First-principles data

Calculations on MoN<sub>2</sub>Ru (space group P3m1, trigonal) (external pressure of 10 GPa) with r2SCAN yield a volume per atom of 9.8 Å3/atom. Calculations on GeBiSbTe4 (space group I-4m2) with PBE (remark: doubtful: it includes the strain energy of another functional's geometry) yield a formation enthalpy of -0.02 eV atom⁻¹. Calculations on Al<sub>8</sub>Ti<sub>3</sub>W (space group Amm2, orthorhombic) with SevenNet-0 (machine-learned potential) yield a volume per atom of 15.8 Å3/atom. Calculations on InAlPAs (space group P3m1) with PBEsol yield a formation enthalpy of -0.31 eV atom⁻¹. With PBEsol, we obtain for AgBi2S3Br (space group P21/m) (-2.4% uniaxial strain along [100]) a calculated energy band gap of 0.60 eV. Calculations on Pt7Cu (space group Fm-3m) with PET-OMat-S (machine-learned potential) yield a longitudinal wave velocity of the polycrystalline aggregate of 3.850 km s⁻¹, a polycrystalline transverse sound velocity of 1.677 km s⁻¹ and a θ<sub>D</sub> from elastic constants of 227.7 K. With PBE, we obtain for CuF<sub>4</sub>Na<sub>2</sub> (space group P2<sub>1</sub>/c, monoclinic) (+2% [010] uniaxial strain) a maximum spin magnetic moment on a single atom of 0.710 μB, a strain energy of 0.546 meV atom⁻¹ and a uniaxial stress (+ tensile, − compressive) of 0.861 GPa. Calculations on WAlN2 (space group P3m1) (+1.5% biaxial strain in the (0001) plane) with PBE yield a DOS within ~0.2 eV of E<sub>F</sub> of 0.707 states/eV per atom, an average Fermi velocity of 2.321 10⁵ m/s, a strain energy of 6.292 meV atom⁻¹ and a ⟨σ<sub>∥</sub>⟩ (tension positive) of 6.151 GPa. Calculations on ordered AlP<sub>0.5</sub>As<sub>0.5</sub> (space group R3m, rhombohedral) ((0001) biaxial strain, ε = +3.6%) with PET-OMat-S (machine-learned potential) yield a volume per atom of 23.4 Å3/atom. Calculations on Hf<sub>2</sub>MnO<sub>6</sub>Zn (space group R3, rhombohedral) with PBE yield a maximum spin magnetic moment on a single atom of 4.458 μB. Calculations on titanium dioxide (space group Fm-3m, cubic) (keeping the ZrO<sub>2</sub> lattice) with PBE yield a frequency of the lowest Γ-point optical mode (negative values denote imaginary frequencies) of -259.7 cm-1. Calculations on P<sub>2</sub>PbSn (space group R3m, rhombohedral) ((0001) biaxial strain, ε = +1.5%) with r2SCAN+D3(BJ) yield a strain energy of 3.929 meV atom⁻¹ and a ⟨σ<sub>∥</sub>⟩ (tension positive) of 1.337 GPa.